First-principles data

Calculations on ZnBeGe2N4 (space group #40) with DFT (PBEsol) (remark: doubtful: it relaxed to a cell whose proportions differ from the given one's by over 8%) yield a ΔE relative to the I-4 configuration of 65.04 meV per atom.